DFT results

According to r2SCAN+rVV10, tetragonal Zr<sub>9</sub>S<sub>2</sub> (110) on a cubic gold (110) substrate, coincidence cell 2 has an ideal work of separation of 4.28 J/m^2, a shortest interatomic distance across the interface of 2.68 angstrom and a contact potential across the interface of -1.45 eV.
At the r2SCAN+rVV10 level, Fm-3m NdTe(100) on P42/mnm FeGa3(001) (remark: this method failed a lab check: work of separation) shows an ideal work of separation of 1.43 J/m^2.
At the r2SCAN+rVV10 level, tetragonal InGaSb<sub>2</sub> (100) [zincblende (110)] on a cubic copper niobium selenide (110) substrate shows an ideal work of separation of 0.600 J/m^2, a shortest interatomic distance across the interface of 2.47 angstrom and an interface dipole potential step ΔV of 0.145 eV.
According to r2SCAN+rVV10, Fm-3m NaBr(100) on Cmcm Sr3Sn2O7(100) has an ideal work of separation of 0.836 J/m^2, a shortest interatomic distance across the interface of 2.36 angstrom and an interface dipole potential step ΔV of 1.71 eV.
At the r2SCAN+rVV10 level, C2/c Y2SiO5(20-1) on P63/mmc WSe2(0001) shows an ideal work of separation of 0.381 J/m^2, a shortest interatomic distance across the interface of 2.78 angstrom and an interface dipole potential step ΔV of 0.0912 eV.
According to r2SCAN+rVV10, cubic scandium monoselenide (100) on a cubic TiPtSn (100) substrate (remark: this method failed a lab check: work of separation) has an ideal work of separation of 1.47 J/m^2.
According to r2SCAN+rVV10, hexagonal lutetium (10-10) on a cubic silicon (100) substrate (remark: this method failed a lab check: work of separation) has an ideal work of separation of 2.96 J/m^2.
At the r2SCAN+rVV10 level, Fm-3m Th(100) on Fm-3m Cu(100), fit 3 shows an ideal work of separation of 2.86 J/m^2, a shortest interatomic distance across the interface of 2.78 angstrom and a contact potential across the interface of -1.01 eV.
At the r2SCAN+rVV10 level, tetragonal zirconium germanate (112) on a cubic cadmium telluride (110) substrate shows an ideal work of separation of 0.573 J/m^2, a shortest interatomic distance across the interface of 2.20 angstrom and an interface dipole potential step ΔV of 0.785 eV.
At the r2SCAN+rVV10 level, tetragonal cobalt distannide (101) on a hexagonal ruthenium (10-11) substrate, coincidence cell 2 shows an ideal work of separation of 3.74 J/m^2, a shortest interatomic distance across the interface of 2.58 angstrom and a contact potential across the interface of -0.613 eV.
At the r2SCAN+rVV10 level, trigonal magnesium chloride (0001) on a rhombohedral RbNdO<sub>2</sub> (0001) substrate shows an ideal work of separation of 0.147 J/m^2, a shortest interatomic distance across the interface of 3.61 angstrom and an interface dipole potential step ΔV of 0.135 eV.
At the r2SCAN+rVV10 level, orthorhombic gadolinium scandate (001) on a trigonal germanium nitride (10-10) substrate shows an ideal work of separation of 2.34 J/m^2, a shortest interatomic distance across the interface of 1.74 angstrom and an interface dipole potential step ΔV of -1.03 eV.
At the r2SCAN+rVV10 level, trigonal tin diselenide (0001) on a tetragonal barium titanate (100) substrate shows an ideal work of separation of 0.440 J/m^2 and a shortest interatomic distance across the interface of 3.34 angstrom.
At the r2SCAN+rVV10 level, orthorhombic GaO<sub>2</sub>H (100) on a cubic lead selenide (100) substrate shows an ideal work of separation of 0.474 J/m^2, a shortest interatomic distance across the interface of 2.75 angstrom and an interface dipole potential step ΔV of -0.0557 eV.
According to r2SCAN+rVV10, tetragonal copper aluminum diselenide (103) on a rhombohedral strontium orthovanadate (01-15) substrate has an ideal work of separation of 1.34 J/m^2, a shortest interatomic distance across the interface of 1.80 angstrom and an interface dipole potential step ΔV of 2.38 eV.
According to r2SCAN+rVV10, P63/mmc Sm(0001) on I4/mmm TiAl3(112) has an ideal work of separation of 2.49 J/m^2, a shortest interatomic distance across the interface of 2.86 angstrom and a contact potential across the interface of -0.899 eV.